Q: What does DFT-r2SCAN give for monoclinic Zr2Se2S [C2/m, No. 12]?
A: The bulk modulus is 77 GPa.

Q: What does DFT-r2SCAN give for trigonal Ni31Si12 [P321, No. 150]?
A: The bulk modulus is 223 GPa.